Formula, Space group, Case, Functional, Result
MgCuP, P4/nmm, -, PBEsol, G_Hill 47.09 GPa; Hill-averaged Young's modulus 122.1 GPa; c11 183.6 GPa; c12 31.19 GPa; c13 75.49 GPa; c33 172.1 GPa
NbNiAs, P-62m, -, r²SCAN, bulk modulus B 197 GPa
K2AgF3, P-3m1, -, rSCAN, electron band mass 0.71 m0
SnPd2SbBi2, Cm, -, PBEsol, G_Hill 21.33 GPa; Hill-averaged Young's modulus 59.29 GPa; polycrystalline Poisson's ratio ν (Hill average) 0.390; longitudinal wave velocity of the polycrystalline aggregate 3.450 km s⁻¹; transverse sound velocity v_t of the polycrystalline aggregate 1.464 km s⁻¹; Debye characteristic temperature from elastic data 170.3 K
CrInTe4, P2/m, on the lattice of CrAuTe4, r²SCAN, average DOS within approximately ±0.4 eV of the Fermi level 0.517 states/eV per atom; largest local magnetic moment (spin contribution) 3.100 μ_B
TiNiCo6, P4/mmm, P4/mmm order with 67% unlike pairs, PBEsol, magnetization M 1.01 μ_B/atom
AgCu2PbSe4, I-42m, -, r²SCAN, atomic volume 24.6 Å3/atom
Mo3Pt5, Pmm2, +3.6% uniaxial strain along [100], r²SCAN, lattice constant a 4.090 angstrom; length of lattice vector b 5.438 angstrom; unit-cell parameter c 5.567 angstrom; D_calc 16.94 g/cm³; mean nearest-neighbour distance 2.643 angstrom; shortest Pt–neighbor distance in the first coordination shell 2.671 angstrom